TaCo$_{3}$Ga$_{2}$ in P$\bar{3}$m1 / r2SCAN, from the optical spectrum / plasma energy of the free electrons 2.18 eV
Ca$_{2}$PtGe$_{3}$ in P6/mmm / r2SCAN, from the optical spectrum / plasma energy of the free electrons 3.32 eV